rev-vdW-DF2//r2SCAN+rVV10 gives the reaction HfI4 → HfI3* + I* on clean (0001) facet of Ru (surface cell area 1.01 nm²) (remark: not checked against measurements; other bonds change too) an E(adsorbed products) − E(separated reactants), with the surface annealed of -5.07 eV.
RPBE//rev-vdW-DF2 gives the reaction CH3NH* → CH2NH* + H* on Al-terminated γ-TiAl(110) (remark: not checked against measurements) a ΔEr (each adsorbed species calculated separately) of 0.72 eV.
rev-vdW-DF2 gives the reaction AlH(CH3)F* → Al(CH3)F* + H* on Al-terminated RuAl(100) (remark: this method puts whole depositions too far uphill) a ΔEr (each adsorbed species calculated separately) of 0.82 eV.
RPBE//rev-vdW-DF2 gives CH3N(C)CH2CNCH3* → CH3N(C)CH2CNCH2* + H* on Ni(111) (remark: not checked against measurements) a ΔEr (each adsorbed species calculated separately) of 0.63 eV.
rev-vdW-DF2 gives the reaction CCHCHCHC* + O* → CCHCHCC* + OH* on Rh(211) (remark: not checked against measurements) a ΔEr (each adsorbed species calculated separately) of 0.29 eV.
RPBE//rev-vdW-DF2 predicts that *PF2 → *PF + *F on t-MoSi2(112) (tetragonal phase, Si-terminated) (remark: not checked against measurements) has a ΔEr (each adsorbed species calculated separately) of -1.34 eV.
RPBE//rev-vdW-DF2 predicts that dissociation of adsorbed CH2C(CH2)NH into CH2C(CH2)N* and H* on Si-terminated CoSi2(111) (remark: not checked against measurements) has a ΔEr (each adsorbed species calculated separately) of 0.14 eV.
r2SCAN+rVV10 gives the etch step (*Si)SiF3 + *Si-F → *Si-*Si + SiF4(g) (SiF4 leaving, with a neighbour's F; once the site has reacted with 2 F2) on fluorine-terminated silicon (110) with one Si-F bond per top-layer atom (cell area 1.25 nm²) (remark: not checked against measurements; may include the relief of strain in an etched pit) a reaction energy (to the adsorbed products, before desorption) of -1.03 eV.
r2SCAN+rVV10 predicts that the reaction [CHO2]* + HfCl4 → Cl* + [CHO2]HfCl3 at a full inhibitor layer of HCOOH (bound by HCOOH + OH* → CHO2* + H2O; 4.1 per nm²), less one molecule per cell, on amorphous SiO2 with 4.1 OH/nm² (surface cell area 1.45 nm²) (remark: not checked against measurements; one patch of a glass that a learned potential made; the slab has a lower form) has an E(adsorbed products) − E(separated reactants) of -1.01 eV and a ΔE_rxn (separated reactants → separated products) of 0.17 eV.
optB88-vdW//rev-vdW-DF2 gives the dissociation Al(C2H5)(acac)* → Al(C2H5)* + acac* on the Al/Co-terminated CoAl(110) surface (acac: acetylacetonate) (remark: this method puts whole depositions too far uphill; the program warned about an electronic state) a ΔEr (each adsorbed species calculated separately) of 0.66 eV.
RPBE//rev-vdW-DF2 predicts that the reaction Ni(iPr-amd)* → Ni(CH3CH(CH3)NC(CH3)NC(CH3)CH3)* + H* on Ni-terminated δ-Ni2Si(100) (axes b < a < c) (iPr-amd: N,N'-diisopropylacetamidinate) (remark: this method puts whole depositions too far uphill) has a ΔEr (each adsorbed species calculated separately) of -0.22 eV.
rev-vdW-DF2//r2SCAN+rVV10 gives the reaction Ge (second layer) + Si (top layer) → Ge (top layer) + Si (second layer) (direct exchange between the top two layers; the two bonded atoms swap places directly, with no adatom or vacancy to help) on biaxially strained Cl-covered Si(001)-(2×1), ε = −1.5% (2.29 nm² supercell) (remark: not checked against measurements) a reaction energy ΔE of 0.31 eV.
rev-vdW-DF2 predicts that C2H6* → 2 CH3* on Si-terminated NbSi2(10-12) (remark: not checked against measurements) has a ΔEr (each adsorbed species calculated separately) of -0.67 eV.
r2SCAN+rVV10 predicts that the reaction MoO2Cl2 → MoOCl2* + O* at a full inhibitor layer of ethanol (bound by EtOH → C2H5O* + ½ H2; 5.9 per nm²) on bare Mo(110) (1.54 nm² cell) (remark: not checked against measurements; the inhibitors move aside, over an unknown barrier) has an E(adsorbed products) − E(separated reactants) of -4.29 eV.
rev-vdW-DF2 predicts that dissociation of adsorbed SiICH2CHCH2 into adsorbed SiCH2CHCH2 and an adsorbed I atom on Si-terminated IrSi(011) (axes b < a < c) (remark: not checked against measurements) has a ΔEr (each adsorbed species calculated separately) of 0.09 eV.
rev-vdW-DF2 predicts that BCl2* → BCl* + Cl* on Ir(111) (remark: not checked against measurements) has a ΔEr (each adsorbed species calculated separately) of -0.73 eV.
optB88-vdW//rev-vdW-DF2 predicts that the reaction Cu(hfac)(vtms)* + O* → Cu(CF3C(O)CC(CF3)O)(vtms)* + OH* on Cu(111) (hfac: hexafluoroacetylacetonate, vtms: vinyltrimethylsilane, SiC5H12) (remark: this method puts whole depositions too far uphill) has a ΔEr (each adsorbed species calculated separately) of 0.02 eV.
optB88-vdW//rev-vdW-DF2 predicts that CH3NH* → CH3* + NH* on Al/Rh-terminated RhAl(110) (remark: not checked against measurements) has a ΔEr (each adsorbed species calculated separately) of -0.09 eV.
r2SCAN+rVV10 gives the reaction O-H* + MoCl5 → O-MoCl4* + HCl (first ligand exchange) on hydroxylated HfO2 (monoclinic) (-111), 2.3 terminal + 2.3 bridging OH/nm^2 (1.31 nm² supercell) (remark: not checked against measurements) a best-site reaction energy including product desorption, from separated reactants to separated products (best of the sites found) of -2.46 eV.
optB88-vdW//rev-vdW-DF2 predicts that the reaction CH3CN* + O* → CH2CN* + OH* on Co(0001) (remark: not checked against measurements) has a ΔEr (each adsorbed species calculated separately) of 0.74 eV.
rev-vdW-DF2//r2SCAN+rVV10 predicts that the reaction N-H* + RuCp2 → N-Ru(C5H5)* + CpH (RuCp2 = bis(cyclopentadienyl)ruthenium) on amorphous Si3N4 with 4.3×10¹⁴ cm⁻² NH2 and 4.3×10¹⁴ cm⁻² NH (surface cell area 1.16 nm²) (remark: not checked against measurements; its edge-sharing tetrahedra may be unusually reactive; one patch of a glass that a learned potential made; the slab has a lower form) has an E(adsorbed products) − E(separated reactants) of 0.98 eV, a ΔE_rxn (separated reactants → separated products) of 1.85 eV and a desorption energy of the gaseous by-product of 0.87 eV.
r2SCAN+rVV10//rev-vdW-DF2 gives the reaction Ti(CH3)2Cp2* → Ti(CH2)(CH3)Cp2* + H* on Si-terminated C49-TiSi2(021) (axes a < c < b) (remark: this method puts whole depositions too far uphill) a ΔEr (each adsorbed species calculated separately) of -0.49 eV.
RPBE//r2SCAN+rVV10 predicts that the reaction SiMe3(NMe2) → SiMe3* + NMe2* (dissociative adsorption) on bare rutile SnO2(110) (1.29 nm² cell) (remark: not checked against measurements; charge probably enters the slab's conduction band, so it's sensitive to the k-mesh and method; sensitive to the slab's thickness; the path was followed in a higher electronic state) has a product energy referenced to the separated reactants of -0.89 eV.
optB88-vdW//rev-vdW-DF2 gives the reaction 2 NH* → NH2* + N* on N/Ti-terminated TiN(100) (remark: not checked against measurements) a ΔEr (each adsorbed species calculated separately) of 0.47 eV.